Simulation summary

At the r2SCAN level, TaAl3 (I4/mmm) (D022 structure, in hydrostatic tension) shows a distance between the Ta-Al neighbours that the load stretches most (at 10% mean linear strain) of 3.152 Å, a distance between the Ta-Al neighbours that the load stretches most (at 12% mean linear strain) of 3.212 Å, a distance between the Ta-Al neighbours that the load stretches most (at 14% mean linear strain) of 3.272 Å, a distance between the Ta-Al neighbours that the load stretches most (at 16% mean linear strain) of 3.334 Å, a distance between the Ta-Al neighbours that the load stretches most (at 18% mean linear strain) of 3.395 Å and a distance between the Ta-Al neighbours that the load stretches most (at 20% mean linear strain) of 3.459 Å.